Computed values

With PET-OMat-S (machine-learned potential), we obtain for CoNbSi2 (No. 129) (remark: without LO-TO splitting) a highest optical phonon frequency at Γ of 419 cm⁻¹.
With r²SCAN, we obtain for GaIn5S8 (No. 82) (at a pressure of 6 GPa) (remark: without LO-TO splitting) a highest optical phonon frequency at Γ of 327 cm⁻¹.
With rVV10, we obtain for PtTiS3Te (No. 156) (fixed ZrPtS3Te cell) (remark: without LO-TO splitting) a highest optical phonon frequency at Γ of 280 cm⁻¹.
Calculations on MgZr2Sc (No. 119) with r²SCAN (remark: without LO-TO splitting) yield a highest optical phonon frequency at Γ of 259 cm⁻¹.
Calculations on RuNb3 (No. 225) (at a pressure of 15 GPa) with AM05 (remark: without LO-TO splitting) yield a highest optical phonon frequency at Γ of 262 cm⁻¹.
With HSE06, we obtain for CdZn3O4 (R3m) (-2.4% biaxial strain in the (11-20) plane) (remark: without LO-TO splitting) a highest optical phonon frequency at Γ of 606 cm⁻¹.
With PBEsol, we obtain for KCaI2Br (P1) (+1% biaxial strain in the (001) plane) (remark: without LO-TO splitting) a highest optical phonon frequency at Γ of 198 cm⁻¹.
Calculations on AgCsBr2 (No. 166) with PBEsol (remark: without LO-TO splitting) yield a highest optical phonon frequency at Γ of 121 cm⁻¹.